Calculated properties

CoLaF5 [C2/c, No. 15] was studied in r²SCAN+U, where its theoretical bandgap equals 4.0 eV.

Within r²SCAN+rVV10, Rb4Mg3Br10 [I4/mmm] is found to have a theoretical bandgap of 3.9 eV.